Computed values

gaseous B(SiH3)Cl2⁻, doublet, anion of: dichloro(silyl)borane
functional: ωB97X-D3(BJ)
R_B–Si: 1.955 Å
distance from the boron centre to a ligand chlorine atom: 1.839 Å
Cl–B–Cl interatomic angle: 114 °
θ_Cl-B-Si: 120 °

gaseous B(SiMe3)3
functional: PBE0-D3(BJ)
B-L bond length (L bound through Si): 2.011 Å
partial charge on the central B from IAO population analysis: -0.51 e
net atomic charge of the central boron atom by Bader partitioning: -1.76 e